Calculated properties

Task: estimate the HSE06-D3(BJ)//r2SCAN+rVV10 result for the reaction Hf* + CH3OH(g) → Hf(OCH3)* + H* (on O) at a top Hf atom (originally bonded to 6 O) on clean m-HfO2(-111) (surface unit cell of 1.31 nm²) (remark: not checked against measurements).
Answer: reaction energy of the ligand's uptake -1.72 eV